Calculated properties

| Crystal | Space group | System | Theory | Remark | Result |
|---|---|---|---|---|---|
| CuAl4Si | I41/amd | - | r²SCAN | - | density of states within about 0.4 eV of the Fermi level 0.291 states/eV per atom |
| Ti₄Bi₂Sb₅As | #38 | +2.4% biaxial strain in the (010) plane, other dimensions held | r²SCAN | - | density of states within about 0.4 eV of the Fermi level 0.428 states/eV per atom; energy relative to the unstrained cell 16.03 meV/atom; mean in-plane stress, positive in tension 4.598 GPa |
| Pd₉InSb₂ | #164 | +2.25% shear strain between [0001] and [1-100] | PBEsol | - | density of states within about 0.4 eV of the Fermi level 0.381 states/eV per atom; energy relative to the unstrained cell 1.330 meV/atom; shear stress 1.191 GPa |
| Cu3Au-type TiIr₃ | - | - | AM05 | - | density of states within about 0.4 eV of the Fermi level 0.731 states/eV per atom |
| B2 PdIn | - | - | r²SCAN | - | density of states within about 0.4 eV of the Fermi level 0.314 states/eV per atom |
| W₃TaSe₄Te₄ | #25 | - | r²SCAN | - | density of states within about 0.4 eV of the Fermi level 0.244 states/eV per atom |
| Ta₁₀NbV | #12 | - | r²SCAN | - | density of states within about 0.4 eV of the Fermi level 1.324 states/eV per atom |
| Zr3Ti3AgIn | R3 | - | TM | - | density of states within about 0.4 eV of the Fermi level 1.116 states/eV per atom |
| Zr₄V₄SiGe₃ | #107 | - | TM | - | density of states within about 0.4 eV of the Fermi level 0.518 states/eV per atom |
| YCo₂Ni₂Sn | #65 | - | HSE06 | - | density of states within about 0.4 eV of the Fermi level 0.428 states/eV per atom; spin polarisation near the Fermi level -13.52 %; highest zone-centre vibration of the computed cell 288.8 cm⁻¹; largest spin moment on one atom 2.020 μB; energy of mixing from YNi4Sn and YCo4Sn in the Cmmm structure -0.846 meV/atom |
| Nb3Rh | Pm-3n | - | LDA | - | density of states within about 0.4 eV of the Fermi level 0.914 states/eV per atom |
| Sc4Fe3RuIn4 | Imm2 | - | BEEF-vdW | - | density of states within about 0.4 eV of the Fermi level 0.754 states/eV per atom; spin polarisation near the Fermi level -38.66 %; largest spin moment on one atom 1.685 μB |
| NbCo | #123 | - | r²SCAN | - | density of states within about 0.4 eV of the Fermi level 1.054 states/eV per atom; highest zone-centre vibration of the computed cell 276.8 cm⁻¹ |
| LaZnHfAs₃ | #11 | - | HSE03 | - | density of states within about 0.4 eV of the Fermi level 0.099 states/eV per atom |
| ZrSe | P4/nmm | - | vdW-DF3-opt1 | - | density of states within about 0.4 eV of the Fermi level 0.600 states/eV per atom |
| Nb₂Ni₃RhAl₆ | #107 | at 20 GPa | r2SCAN+rVV10 | - | density of states within about 0.4 eV of the Fermi level 0.411 states/eV per atom |
| Ca₄Au₄AsP₃ | #42 | - | r²SCAN | - | density of states within about 0.4 eV of the Fermi level 0.209 states/eV per atom; highest zone-centre vibration of the computed cell 340.9 cm⁻¹; energy of mixing from CaAuAs and CaAuP in the P-6m2 structure -0.101 meV/atom |
| LuZr₃Al₈ | #156 | - | PBEsol | - | density of states within about 0.4 eV of the Fermi level 0.425 states/eV per atom; shear modulus (Hill average) 87.71 GPa; Young's modulus (Hill average) 208.3 GPa; elastic constant C11 238.6 GPa; elastic constant C12 47.09 GPa; elastic constant C13 55.30 GPa |
| Ni₄Sn₅Ge₃ | #215 | +1.6% uniaxial strain along [001] | r²SCAN | doubtful | density of states within about 0.4 eV of the Fermi level 0.345 states/eV per atom |
| WIn₂AsO₈ | #65 | on the lattice of WIn2SbO8 | PBEsol | - | density of states within about 0.4 eV of the Fermi level 0.104 states/eV per atom |
| RuSi | #62 | - | r²SCAN | - | density of states within about 0.4 eV of the Fermi level 0.618 states/eV per atom |
| Sr₂Au₂Sn | #12 | - | r²SCAN | - | density of states within about 0.4 eV of the Fermi level 0.290 states/eV per atom; highest zone-centre vibration of the computed cell 139.2 cm⁻¹ |
| ScAg₄ | #87 | - | PBEsol | - | density of states within about 0.4 eV of the Fermi level 0.331 states/eV per atom; highest zone-centre vibration of the computed cell 219.2 cm⁻¹ |
| Sc₃N₂ | #12 | - | r2SCAN+rVV10 | - | density of states within about 0.4 eV of the Fermi level 0.362 states/eV per atom |
| KRb3H4Po4 | Imm2 | - | GAM | - | density of states within about 0.4 eV of the Fermi level 0.505 states/eV per atom |
| Zr₈AgAuIn₂ | #12 | +3% biaxial strain in the (001) plane, other dimensions held | optB86b-vdW | - | density of states within about 0.4 eV of the Fermi level 1.037 states/eV per atom |
| Sn₃Ge₃Pb₂ | #160 | - | r²SCAN | - | density of states within about 0.4 eV of the Fermi level 0.125 states/eV per atom |
| TaAu | #123 | - | r²SCAN | - | density of states within about 0.4 eV of the Fermi level 0.668 states/eV per atom; highest zone-centre vibration of the computed cell 163.6 cm⁻¹ |
| PtFe₂Pd | #123 | - | r²SCAN | - | density of states within about 0.4 eV of the Fermi level 0.617 states/eV per atom; spin polarisation near the Fermi level -60.29 %; highest zone-centre vibration of the computed cell 250.8 cm⁻¹; largest spin moment on one atom 3.282 μB |
| NiRh₃Zr₈ | #89 | - | PBEsol | - | density of states within about 0.4 eV of the Fermi level 1.212 states/eV per atom; shear modulus (Hill average) 19.69 GPa; Young's modulus (Hill average) 56.39 GPa; highest zone-centre vibration of the computed cell 225.5 cm⁻¹; energy of mixing from RhZr2 and NiZr2 in the I4/mcm structure -3.183 meV/atom; Poisson's ratio (Hill average) 0.432 |
| Fe₈B₃C | #89 | - | PBEsol+SOC | - | density of states within about 0.4 eV of the Fermi level 0.882 states/eV per atom; largest spin moment on one atom 1.706 μB; largest orbital moment on one atom, in size 0.033 μB |
| W₃SnSe₄Te₄ | #25 | - | r2SCAN+rVV10 | - | density of states within about 0.4 eV of the Fermi level 0.262 states/eV per atom |